MACE-MPA-0 (machine-learned potential) gives intermetallic CrPd6Ru2 (Immm, No. 71) (remark: doubtful: the cell and its end members may not have kept one structure) an energy relative to the composition-weighted average of CrRu8 and CrPd8 in their I4/mmm forms of 111.2 meV atom⁻¹.